Simulation summary

Within DFT-PBEsol, the band of the skeletal bend at N bonded to two C and Si (mixed with the skeletal bend at Si bonded to two C, N and O; one mode per cell) at the reacting site after the step O-H* + SiMe3(NEt2) → O-SiMe2(NEt2)* + CH4 on amorphous SiO<sub>2</sub> with 4.1 OH/nm² (1.5 nm² cell) (remark: not checked against measurements; one small patch, and a learned potential made the glass; the product may have lower forms) is found to have an IR intensity per cell from the dynamic dipole normal to the surface of 17 km/mol.
Within DFT-PBEsol, the band of the bend of OH bonded to two Zn (one mode per cell) at the reacting site after the step O-H* + WF6 → O-WF5* + HF on amorphous InGaZnO4 with 6.9 OH per nm² (1.2 nm² cell) (remark: not checked against measurements; one small patch, and a learned potential made the glass; the product may have lower forms) is found to have an IR intensity per cell from the dynamic dipole normal to the surface of 11 km/mol.
The band of the Si-H stretch of SiH bonded to three Si (4 modes per cell) beside the reacting site before the step GeCl4(g) → GeCl3* + Cl* (at two bonded surface atoms (bare Si and bare Si)) on otherwise H-covered Si(110) (1.3 nm² cell) was studied in DFT-PBEsol (remark: not checked against measurements; rough, from few k-points), where its integrated IR absorption intensity per cell, summed over both in-plane polarisations equals 280 km/mol.
The band of the antisymmetric Si-C stretch of CH3 bonded to Si (mixed with the rock of CH3 bonded to Si; skeletal bend at Si bonded to two C and two N; the higher in wavenumber of 2 such; one mode per cell) at the reacting site after the step N-H* + SiMe2(NMe2)2 → N-SiMe2(NMe2)* + HNMe2 on β-Si<sub>3</sub>N<sub>4</sub>(0001) covered with NH<sub>2</sub> (6.0 nm⁻²) and NH (6.0 nm⁻²) (1.5 nm² cell) was studied in DFT-PBEsol (remark: not checked against measurements; the product may have lower forms; rough, from few k-points), where its integrated IR absorption intensity per cell, summed over both in-plane polarisations equals 160 km/mol.